Relaxed structures from a DFT study of SiH3SiH2 adsorbed on Si-terminated C54-TiSi2(111) precovered with 1.7 C6H6 per nm²

They can include metastable forms and reference structures, such as a clean host or a free molecule. Learned potentials proposed many of the starting structures, and made any amorphous part.

A slab (C18H23Si66Ti32), relaxed in rev-vdW-DF2 with the first 40 atoms held:
139
Lattice="13.9682 0 0 -5.9337 13.0041 0 0 0 25" pbc="T T F"
Si 10.981 0.555 6
Si 1.509 2.181 6
Si 6.006 3.806 6
Si 10.502 5.432 6
Si 1.03 7.057 6
Si 5.526 8.683 6
Si -3.946 10.308 6
Si 0.551 11.934 6
Si 8.08 1.548 6.934
Si -1.392 3.174 6.934
Si 3.104 4.799 6.934
Si 7.601 6.425 6.934
Si -1.871 8.05 6.934
Si 2.625 9.676 6.934
Si 7.122 11.301 6.934
Si -2.35 12.927 6.934
Ti 13.449 0.798 7.256
Ti 3.977 2.423 7.256
Ti 8.473 4.049 7.256
Ti -0.999 5.674 7.256
Ti 3.498 7.3 7.256
Ti 7.994 8.925 7.256
Ti -1.478 10.551 7.256
Ti 3.019 12.176 7.256
Ti 6.051 0.165 8.19
Ti 10.548 1.791 8.19
Ti 1.076 3.416 8.19
Ti 5.572 5.042 8.19
Ti 10.068 6.667 8.19
Ti 0.597 8.293 8.19
Ti 5.093 9.918 8.19
Ti -4.379 11.544 8.19
Si 1.948 1.04 8.512
Si 6.445 2.666 8.512
Si 10.941 4.291 8.512
Si 1.469 5.917 8.512
Si 5.965 7.542 8.512
Si -3.506 9.168 8.512
Si 0.99 10.793 8.512
Si 5.486 12.419 8.512
Si 7.55 10.215 9.45
Si 8.504 0.476 9.452
Si 13.006 2.082 9.457
Si 3.529 3.71 9.45
Si 8.022 5.337 9.451
Si -1.448 6.957 9.454
Si 3.052 8.582 9.462
Si -1.926 11.836 9.456
Si 4.339 1.3 9.731
Si 8.832 2.933 9.74
Si -0.642 4.548 9.734
Si 3.862 6.169 9.733
Si 8.357 7.799 9.73
Si -1.132 9.422 9.73
Si 7.874 12.675 9.733
Si 3.355 11.077 9.756
Si 10.902 0.66 10.523
Si 1.448 2.296 10.534
Si 5.938 3.912 10.54
Si 10.428 5.543 10.537
Si 0.96 7.162 10.54
Si 5.506 8.786 10.507
Si -4.022 10.419 10.543
Si 0.506 12.054 10.514
Ti 11.313 3.157 11.14
Ti 1.841 4.782 11.133
Ti 6.336 6.406 11.13
Ti -3.139 8.031 11.13
Ti 1.343 9.65 11.116
Ti 5.865 11.278 11.141
Ti -3.623 12.913 11.13
Ti 6.818 1.527 11.156
Ti 13.408 0.949 11.886
Ti 3.887 2.577 11.883
Ti 8.378 4.209 11.9
Ti -1.088 5.822 11.892
Ti 3.419 7.422 11.889
Ti 7.917 9.079 11.877
Ti -1.571 10.691 11.895
Ti 2.936 12.337 12.007
Si 4.661 0.244 12.26
Si 9.181 1.886 12.286
Si -0.282 3.488 12.257
Si 4.199 5.098 12.275
Si 8.704 6.737 12.268
Si -0.773 8.358 12.264
Si 3.693 9.94 12.318
Si 8.222 11.611 12.277
Si 11.113 0.585 12.858
Si 1.6 2.118 12.9
Si 6.083 3.725 12.9
Si 10.585 5.368 12.9
Si 1.12 6.992 12.901
Si 5.624 8.556 12.859
Si -3.861 10.221 12.901
Si 0.567 11.855 12.855
H 2.996 12.4 14.143
Si 3.436 10.945 14.433
H 6.572 11.392 15.094
H 4.015 1.873 15.23
H 11.577 3.434 15.231
H 2.284 10.352 15.191
H -0.522 5.076 15.309
H 8.059 8.444 15.334
H -3.315 12.824 15.381
H 6.412 6.587 15.501
C 4.463 0.932 15.56
C -1.41 3.128 15.604
C -0.36 4.048 15.642
C 8.389 7.449 15.643
C 7.463 6.407 15.742
C -2.257 12.784 15.651
H 6.44 1.777 15.786
H -3.506 8.028 15.841
Si 5.337 10.962 15.816
C 5.822 0.88 15.876
C 9.736 7.217 15.933
H 11.942 1.096 15.995
C 12.766 1.812 16.021
C 0.901 3.649 16.091
H 1.725 4.367 16.113
C 7.884 5.135 16.134
H -2.295 10.677 16.125
C -1.683 11.58 16.063
H 7.158 4.322 16.213
C 10.156 5.944 16.326
H 5.528 9.571 16.333
C 0.461 12.679 16.287
C 9.229 4.903 16.428
C -0.325 11.527 16.381
C 0.058 1.412 16.471
C 1.109 2.331 16.506
H 1.524 12.637 16.535
H 11.207 5.762 16.561
H 9.558 3.909 16.74
H 0.127 10.584 16.696
H 0.219 0.382 16.796
H 2.092 2.02 16.865
H 5.128 11.868 16.992

A slab (C18H23Si66Ti32), relaxed in rev-vdW-DF2 with the first 40 atoms held:
139
Lattice="13.9682 0 0 -5.9337 13.0041 0 0 0 25" pbc="T T F"
Si 10.981 0.555 6
Si 1.509 2.181 6
Si 6.006 3.806 6
Si 10.502 5.432 6
Si 1.03 7.057 6
Si 5.526 8.683 6
Si -3.946 10.308 6
Si 0.551 11.934 6
Si 8.08 1.548 6.934
Si -1.392 3.174 6.934
Si 3.104 4.799 6.934
Si 7.601 6.425 6.934
Si -1.871 8.05 6.934
Si 2.625 9.676 6.934
Si 7.122 11.301 6.934
Si -2.35 12.927 6.934
Ti 13.449 0.798 7.256
Ti 3.977 2.423 7.256
Ti 8.473 4.049 7.256
Ti -0.999 5.674 7.256
Ti 3.498 7.3 7.256
Ti 7.994 8.925 7.256
Ti -1.478 10.551 7.256
Ti 3.019 12.176 7.256
Ti 6.051 0.165 8.19
Ti 10.548 1.791 8.19
Ti 1.076 3.416 8.19
Ti 5.572 5.042 8.19
Ti 10.068 6.667 8.19
Ti 0.597 8.293 8.19
Ti 5.093 9.918 8.19
Ti -4.379 11.544 8.19
Si 1.948 1.04 8.512
Si 6.445 2.666 8.512
Si 10.941 4.291 8.512
Si 1.469 5.917 8.512
Si 5.965 7.542 8.512
Si -3.506 9.168 8.512
Si 0.99 10.793 8.512
Si 5.486 12.419 8.512
Si 8.504 0.476 9.453
Si 13.005 2.082 9.457
Si 3.529 3.709 9.45
Si 8.022 5.337 9.451
Si -1.448 6.957 9.454
Si 3.051 8.581 9.462
Si 7.549 10.215 9.45
Si -1.926 11.836 9.456
Si 4.339 1.3 9.732
Si 8.832 2.933 9.74
Si -0.642 4.548 9.734
Si 3.862 6.168 9.733
Si 8.357 7.798 9.73
Si -1.131 9.422 9.73
Si 7.874 12.674 9.734
Si 3.355 11.077 9.756
Si 10.902 0.66 10.524
Si 1.447 2.295 10.534
Si 5.938 3.912 10.54
Si 10.428 5.542 10.537
Si 0.96 7.162 10.541
Si 5.505 8.785 10.507
Si -4.023 10.419 10.542
Si 0.506 12.054 10.515
Ti 11.313 3.157 11.14
Ti 1.84 4.781 11.133
Ti 6.335 6.405 11.129
Ti -3.139 8.03 11.13
Ti 1.343 9.65 11.116
Ti 5.864 11.278 11.142
Ti -3.624 12.912 11.129
Ti 6.818 1.527 11.156
Ti 13.407 0.948 11.887
Ti 3.886 2.576 11.883
Ti 8.377 4.208 11.9
Ti -1.088 5.822 11.892
Ti 3.419 7.422 11.889
Ti 7.917 9.078 11.877
Ti -1.572 10.69 11.895
Ti 2.935 12.337 12.009
Si 4.66 0.243 12.261
Si 9.181 1.885 12.285
Si -0.282 3.487 12.256
Si 4.199 5.098 12.274
Si 8.703 6.736 12.27
Si -0.772 8.357 12.264
Si 3.692 9.94 12.32
Si 8.222 11.61 12.278
Si 11.112 0.583 12.859
Si 1.599 2.118 12.9
Si 6.082 3.722 12.899
Si 10.584 5.367 12.9
Si 1.12 6.991 12.901
Si 5.624 8.558 12.858
Si -3.862 10.219 12.898
Si 0.565 11.853 12.856
H 2.995 12.399 14.151
Si 3.427 10.941 14.437
H 6.564 11.38 15.099
H 4.02 1.832 15.241
H 11.528 3.373 15.226
H 2.272 10.348 15.19
H -0.636 5.086 15.271
H -3.39 12.838 15.341
H 8.142 8.431 15.356
H 6.406 6.652 15.451
C 4.426 0.872 15.569
C 12.522 3.109 15.596
C -0.432 4.069 15.615
C -2.339 12.754 15.63
C 7.441 6.419 15.715
C 8.416 7.417 15.657
H 6.429 1.637 15.845
Si 5.329 10.946 15.818
C 5.776 0.763 15.91
H -3.46 7.894 15.921
H 11.988 1.061 16.018
C 12.783 1.808 16.029
C 9.742 7.117 15.978
C -1.819 11.523 16.037
C 0.847 3.725 16.059
H 7.026 4.344 16.142
H 1.642 4.475 16.064
C 7.79 5.122 16.096
H -2.467 10.645 16.077
H 5.521 9.552 16.326
C 0.359 12.536 16.318
C 9.115 4.822 16.422
C 10.091 5.82 16.362
C -0.471 11.414 16.381
C 0.092 1.463 16.476
C 1.108 2.422 16.49
H 11.125 5.586 16.623
H 1.414 12.451 16.588
H 9.388 3.809 16.725
H -0.062 10.45 16.692
H 0.295 0.445 16.815
H 2.104 2.154 16.845
H 5.123 11.845 17

A slab (C18H23Si66Ti32), relaxed in rev-vdW-DF2 with the first 40 atoms held:
139
Lattice="13.9682 0 0 -5.9337 13.0041 0 0 0 25" pbc="T T F"
Si 10.981 0.555 6
Si 1.509 2.181 6
Si 6.006 3.806 6
Si 10.502 5.432 6
Si 1.03 7.057 6
Si 5.526 8.683 6
Si -3.946 10.308 6
Si 0.551 11.934 6
Si 8.08 1.548 6.934
Si -1.392 3.174 6.934
Si 3.104 4.799 6.934
Si 7.601 6.425 6.934
Si -1.871 8.05 6.934
Si 2.625 9.676 6.934
Si 7.122 11.301 6.934
Si -2.35 12.927 6.934
Ti 13.449 0.798 7.256
Ti 3.977 2.423 7.256
Ti 8.473 4.049 7.256
Ti -0.999 5.674 7.256
Ti 3.498 7.3 7.256
Ti 7.994 8.925 7.256
Ti -1.478 10.551 7.256
Ti 3.019 12.176 7.256
Ti 6.051 0.165 8.19
Ti 10.548 1.791 8.19
Ti 1.076 3.416 8.19
Ti 5.572 5.042 8.19
Ti 10.068 6.667 8.19
Ti 0.597 8.293 8.19
Ti 5.093 9.918 8.19
Ti -4.379 11.544 8.19
Si 1.948 1.04 8.512
Si 6.445 2.666 8.512
Si 10.941 4.291 8.512
Si 1.469 5.917 8.512
Si 5.965 7.542 8.512
Si -3.506 9.168 8.512
Si 0.99 10.793 8.512
Si 5.486 12.419 8.512
Si 13.02 2.066 9.429
Si 8.005 5.315 9.446
Si 3.042 8.577 9.446
Si 7.527 10.266 9.426
Si 8.492 0.453 9.453
Si 3.517 3.695 9.459
Si -1.456 6.97 9.48
Si -1.917 11.835 9.456
Si 8.32 7.889 9.64
Si 4.336 1.287 9.739
Si -0.653 4.533 9.734
Si 3.825 6.159 9.717
Si -1.108 9.42 9.738
Si 3.376 11.043 9.727
Si 7.896 12.688 9.728
Si 8.831 2.913 9.763
Si 10.899 0.621 10.528
Si 1.446 2.292 10.54
Si 5.9 3.904 10.504
Si 0.948 7.172 10.545
Si 5.439 8.809 10.523
Si -4.018 10.418 10.545
Si 0.487 12.046 10.544
Si 10.564 5.535 10.712
Ti 6.811 1.533 11.145
Ti 11.315 3.064 11.06
Ti 1.816 4.779 11.128
Ti 6.229 6.398 11.062
Ti 1.372 9.664 11.125
Ti 5.847 11.272 11.136
Ti -3.615 12.91 11.134
Ti -3.135 8.085 11.292
Si 8.635 6.61 11.757
Ti 13.352 0.927 11.87
Ti 3.877 2.542 11.911
Ti -1.003 5.811 11.906
Ti 3.428 7.427 11.88
Ti -1.514 10.711 11.871
Ti 2.944 12.288 11.886
Ti 8.454 4.144 12.04
Ti 7.946 9.031 11.961
Si 4.691 0.221 12.271
Si 9.205 1.784 12.279
Si -0.305 3.436 12.269
Si 4.209 5.079 12.256
Si -0.702 8.384 12.279
Si 3.737 9.965 12.286
Si 8.209 11.596 12.259
Si 6.076 3.658 12.831
Si 11.084 0.404 12.895
Si 1.581 2.034 12.888
Si 1.16 6.989 12.917
Si 5.614 8.565 12.863
Si -3.786 10.447 12.923
Si 0.661 11.871 12.909
Si 11.038 4.668 13.034
H -2.938 7.633 13.12
Si 9.537 7.927 13.738
H 7.959 4.586 13.831
H 7.963 8.497 13.766
Si 9.241 5.542 14.195
H 9.981 8.547 15.044
H 2.224 4.271 15.48
H 3.78 6.214 15.528
H 7.59 10.751 15.559
C 3.289 4.114 15.671
C 4.162 5.204 15.694
H 9.211 5.226 15.669
C 7.16 11.739 15.739
H -4.899 12.747 15.671
H 3.098 1.968 15.84
H 5.129 11.008 15.821
C 7.99 12.862 15.801
C 3.78 2.821 15.863
C 5.527 5 15.906
H 6.211 5.852 15.916
H -0.307 11.189 15.869
C 5.78 11.883 15.887
C 13.374 1.123 16.021
H -1.906 9.291 15.973
C 0.066 10.17 15.995
H 2.142 10.767 16.019
C 11.163 0.147 16.104
H 0.054 2.001 16.066
C 5.145 2.615 16.074
C 6.02 3.705 16.092
C -0.834 9.104 16.057
C 1.44 9.934 16.084
H 10.083 0.26 16.218
C 11.994 1.268 16.176
H 5.53 1.603 16.213
C -0.362 7.801 16.22
C 1.912 8.63 16.247
H 11.563 2.258 16.34
H 7.088 3.545 16.256
H -1.065 6.966 16.263
C 1.012 7.564 16.319
H 2.986 8.445 16.317
H 1.381 6.546 16.457

A slab (C18H23Si66Ti32), relaxed in rev-vdW-DF2 with the first 40 atoms held:
139
Lattice="13.9682 0 0 -5.9337 13.0041 0 0 0 25" pbc="T T F"
Si 10.981 0.555 6
Si 1.509 2.181 6
Si 6.006 3.806 6
Si 10.502 5.432 6
Si 1.03 7.057 6
Si 5.526 8.683 6
Si -3.946 10.308 6
Si 0.551 11.934 6
Si 8.08 1.548 6.934
Si -1.392 3.174 6.934
Si 3.104 4.799 6.934
Si 7.601 6.425 6.934
Si -1.871 8.05 6.934
Si 2.625 9.676 6.934
Si 7.122 11.301 6.934
Si -2.35 12.927 6.934
Ti 13.449 0.798 7.256
Ti 3.977 2.423 7.256
Ti 8.473 4.049 7.256
Ti -0.999 5.674 7.256
Ti 3.498 7.3 7.256
Ti 7.994 8.925 7.256
Ti -1.478 10.551 7.256
Ti 3.019 12.176 7.256
Ti 6.051 0.165 8.19
Ti 10.548 1.791 8.19
Ti 1.076 3.416 8.19
Ti 5.572 5.042 8.19
Ti 10.068 6.667 8.19
Ti 0.597 8.293 8.19
Ti 5.093 9.918 8.19
Ti -4.379 11.544 8.19
Si 1.948 1.04 8.512
Si 6.445 2.666 8.512
Si 10.941 4.291 8.512
Si 1.469 5.917 8.512
Si 5.965 7.542 8.512
Si -3.506 9.168 8.512
Si 0.99 10.793 8.512
Si 5.486 12.419 8.512
Si 3.527 3.71 9.45
Si 7.551 10.214 9.45
Si 8.505 0.475 9.454
Si 13.005 2.082 9.457
Si 8.023 5.337 9.451
Si -1.449 6.957 9.453
Si 3.051 8.583 9.462
Si -1.925 11.835 9.456
Si 4.338 1.3 9.729
Si 8.832 2.933 9.739
Si -0.643 4.549 9.732
Si 3.861 6.169 9.733
Si 8.356 7.798 9.731
Si -1.13 9.422 9.731
Si 7.872 12.675 9.733
Si 3.359 11.078 9.755
Si 10.904 0.661 10.523
Si 1.445 2.295 10.532
Si 5.937 3.912 10.536
Si 10.428 5.543 10.536
Si 0.958 7.164 10.539
Si 5.504 8.789 10.517
Si -4.023 10.418 10.544
Si 0.508 12.053 10.521
Ti 11.31 3.158 11.138
Ti 1.839 4.781 11.132
Ti 6.334 6.405 11.127
Ti -3.138 8.03 11.13
Ti 1.347 9.651 11.126
Ti 5.872 11.283 11.13
Ti -3.624 12.912 11.13
Ti 6.815 1.529 11.154
Ti 13.401 0.946 11.889
Ti 3.887 2.574 11.882
Ti 8.378 4.209 11.898
Ti -1.09 5.822 11.892
Ti 3.421 7.421 11.888
Ti 7.914 9.078 11.879
Ti -1.575 10.687 11.895
Ti 2.933 12.333 12.006
Si 4.665 0.237 12.248
Si 9.176 1.883 12.28
Si -0.284 3.486 12.252
Si 4.197 5.097 12.276
Si 8.701 6.737 12.271
Si -0.771 8.355 12.266
Si 3.714 9.942 12.29
Si 8.221 11.61 12.284
Si 11.104 0.588 12.862
Si 1.597 2.122 12.896
Si 6.083 3.728 12.892
Si 10.581 5.364 12.899
Si 1.122 6.986 12.897
Si 5.629 8.541 12.873
Si -3.862 10.22 12.902
Si 0.563 11.837 12.863
H 2.892 12.322 14.211
Si 3.676 11.007 14.406
H 5.011 11.368 14.989
H 4.159 2.003 15.095
H 11.513 3.191 15.242
H -0.857 5.098 15.209
H 2.551 0.115 15.256
H 1.17 9.22 15.28
H 6.385 6.662 15.437
H 8.172 8.392 15.378
C 4.485 1.044 15.507
C 12.537 3.051 15.6
C -0.531 4.12 15.574
C -2.356 12.99 15.607
C 7.41 6.398 15.708
C 8.414 7.368 15.671
H 6.524 1.694 15.817
C 5.809 0.873 15.918
Si 2.503 9.575 15.852
C 0.786 3.938 16
H 1.492 4.772 15.965
C 9.728 7.027 16.004
H -3.453 7.783 15.966
H 3.325 8.334 15.995
H 12.252 0.963 16.076
C 12.953 1.801 16.061
H 6.931 4.331 16.106
C 7.719 5.087 16.076
C -1.945 11.767 16.136
H -2.654 10.939 16.212
C 9.031 4.745 16.409
C 10.036 5.715 16.374
C 0.286 12.652 16.448
C 0.299 1.619 16.494
C 1.201 2.686 16.461
H 11.059 5.449 16.644
C -0.627 11.6 16.564
H 9.273 3.72 16.7
H 2.229 2.54 16.799
H 1.317 12.52 16.781
H 0.624 0.643 16.859
H -0.308 10.645 16.985
H 2.31 10.163 17.216
